## ZnCo2Ta [Fm-3m]
DFT-r2SCAN results
net spin moment: 0.00 μB per atom

## Fe2Bi4O9 [C2]
r²SCAN+rVV10 results
net spin moment: 0.00 μB per atom

## InY3BaSi2 [Pmmn]
DFT-PBEsol results
net spin moment: 0.00 μB per atom

## MgPNS2 [P42/mcm]
r²SCAN+rVV10 results
net spin moment: 0.00 μB per atom

## Cr3MoC2 [P-3m1]
DFT-r2SCAN results
net spin moment: 0.00 μB per atom

## AlFe2Li [I4/mmm]
DFT-r2SCAN results
remark: the magnetic order is undecided
net spin moment: 0.00 μB per atom

## Be3TiZr2Si3 [P63/mcm]
DFT-r2SCAN results
net spin moment: 0.00 μB per atom

## Mn3Ni2Be20Al5 [Cmc21]
DFT-r2SCAN results
net spin moment: 0.00 μB per atom

## alpha-BeH2 [Ibam]
r²SCANh results
net spin moment: 0.00 μB per atom

## SrZr3CS5 [Amm2]
DFT-r2SCAN results
net spin moment: 0.00 μB per atom

## GaMo3N5 [Cmcm]
DFT-r2SCAN results
remark: the magnetic order is undecided
net spin moment: 0.00 μB per atom

## Ag2AlO(BO3) [P-3]
DFT-r2SCAN results
net spin moment: 0.00 μB per atom

## IrSb2O5 [P21/c]
r²SCAN+rVV10 results
remark: the magnetic order is undecided
net spin moment: 0.03 μB per atom

## Ge [I-42d]
DFT-r2SCAN results
net spin moment: 0.00 μB per atom

## Fe9Si [P4/mmm]
DFT-r2SCAN results
remark: the magnetic order is undecided
net spin moment: 2.28 μB per atom

## MnAg2BaO6 [P4/nmm]
DFT-r2SCAN results
remark: the magnetic order is undecided
net spin moment: 0.13 μB per atom

## CuPdC [P1]
DFT-r2SCAN results
net spin moment: 0.00 μB per atom

## LaYNiS5 [P4/nmm]
r²SCAN+rVV10 results
net spin moment: 0.00 μB per atom

## LiMoCo2B8 [Amm2]
DFT-r2SCAN results
net spin moment: 0.00 μB per atom

## Cu2TaO3 [P2/c]
DFT-r2SCAN results
net spin moment: 0.00 μB per atom

## PtMnMgCuSe4 [P-3m1]
r²SCAN+rVV10 results
net spin moment: 0.01 μB per atom

## GaSiBO5 [P1]
DFT-r2SCAN results
net spin moment: 0.00 μB per atom

## ThNiBa2O6 [R-3m]
DFT-r2SCAN results
net spin moment: 0.00 μB per atom

## ordered FeSn0.5Ge0.5 [P6/mmm]
DFT-r2SCAN results
net spin moment: 0.01 μB per atom

## Hg4SiO4 [P1]
r²SCAN+rVV10 results
net spin moment: 0.00 μB per atom

## Fe4KO8 [I4/m]
DFT-r2SCAN results
net spin moment: 0.09 μB per atom

## SnGe2 [P42/ncm]
DFT-r2SCAN results
net spin moment: 0.00 μB per atom

## NaNbN2 [R-3m]
DFT-HSE06 results
net spin moment: 0.00 μB per atom

## Zr3DyN2 [P63/mmc]
DFT-r2SCAN results
remark: 4f moments left out
net spin moment: 0.00 μB per atom

## Y2O2CN2 [Immm]
DFT-r2SCAN results
net spin moment: 0.00 μB per atom

## CsSi [I41/acd]
DFT-r2SCAN results
net spin moment: 0.00 μB per atom

## MnFeO2(OH) [P-1]
r²SCAN+U+rVV10 results
net spin moment: 0.00 μB per atom